Computed values

formula  symmetry  case  theory  result
MgAgSe2O6  C2/m, No. 12  uniaxially strained by +2.4% along [100], zero transverse strain  SCAN  D(E) averaged from about 0.2 eV below to about 0.2 eV above EF 0.234 states/eV per atom
ScRhCuMg  F-43m, No. 216  -  LAK  D(E) averaged from about 0.2 eV below to about 0.2 eV above EF 0.597 states/eV per atom; average vF 5.075 10⁵ m/s